Computed values

α-cristobalite SiO2(101) with 4.9 single silanols per nm², reaction O-H* + Si(nPr)Cl3 → O-SiCl3* + C3H8 (first ligand exchange), 1.63 nm² cell / rev-vdW-DF2//r²SCAN+rVV10 (remark: r2SCAN+rVV10 missed its lab check on barriers) / activation barrier (from the adsorbed state) 1.92 eV / transition-state energy (relative to the separated reactants) 1.40 eV / reverse barrier (from the adsorbed products) 2.80 eV / overall barrier (largest rise from any state to a later one, desorption included) 1.92 eV
alpha-Al2O3, S dopant on an O site (SO), net spin 1 μB at charge +3 and 0 μB at charge +2, in a metastable form at charge +3 / HISS + one-dimensional multiphonon theory with HSE06 coupling (remark: one charge is never the lowest (negative U); the repulsion is overstated; depends on where the coupling is taken; such values missed their lab check badly, and real capture can be far faster) / direct multiphonon capture cross-section at 300 K (hole capture at charge +2) 1.5e-20 cm²
O vacancy occupied by two H in amorphous In-Ga-Zn oxide with In:Ga:Zn = 3:2:1, mean over sites / r²SCAN + transition-state theory (remark: a learned potential made the glass; not checked against measurements; in r2SCAN it would probably ionise first at some sites) / log10 of the lowest-barrier hop's rate per second (charge 0, H moves among the metals, at 100 °C) 1.6 / log10 of the lowest-barrier hop's rate per second (charge 0, H moves among the metals, at 250 °C) 4.7 / log10 of the lowest-barrier hop's rate per second (charge 0, H moves among the metals, at 400 °C) 6.5
the reaction chain-C6* → 2 CCC* on Si-terminated PtSi(011) (axes b < a < c), chain-C6: a chain of bare carbon atoms / harmonic transition-state theory on RPBE//rev-vdW-DF2 (remark: the surface itself rearranges) / log10 of the backward rate constant in s⁻¹ (300 °C, per site at unit coverages) 6.9
the gas-phase dissociative electron attachment e⁻ + SiEt(OMe)2 → Si(OMe)2 + C2H5⁻ / ωB97M-V//ωB97X-D3(BJ) (remark: not checked against measurements) / thermochemical threshold energy at 0 K 1.62 eV
fluorinated anatase TiO2(101), with 10.3 F per nm², ligand transfer F* + SiCl2(CH3)2 → Cl* + SiFCl(CH3)2, which hands Cl to a top Ti atom (originally bonded to 4 O and 2 F), 1.16 nm² cell / RPBE//r²SCAN+rVV10 (remark: not checked against measurements) / adsorption energy before reaction (negative if bound) 0.24 eV / reaction energy (from the separated reactants to the separated products) -0.10 eV / reaction energy (from the separated reactants to the adsorbed products, before desorption) 1.41 eV
initially unpassivated aluminum (100) surface with fluorine adsorbed to an areal density of 12.6 atoms/nm², 1.27 nm² cell / r²SCAN+rVV10 (remark: a rebuilt layer, which a real surface needn't reach; from a provisional projection) / mean ICOHP of the intact back bonds to Al before the modification (lifted surface Al bonded to 6 F of the added atoms) -2.58 eV / mean ICOHP of the intact back bonds to Al after the modification (lifted surface Al bonded to 6 F of the added atoms) -0.73 eV
diamond cubic Si in Fd-3m, In on Si's site next to Zn on Si's site, charge 0, spin 1/2, about Cs symmetry, nucleus: Si with 1 Zn at 2.32 Å and 3 Si at 2.33 to 2.36 Å, 4.07 Å from the atom with the most spin / DD-PBE0 on HSE06 geometries (remark: the cell is far too small for this state; rough, as it's sensitive to the k-mesh; the isotropic part lacks core polarization) / isotropic ²⁹Si hyperfine coupling a 8.45 MHz / axial ²⁹Si hyperfine coupling b (A∥ = a + 2b) -1.18 MHz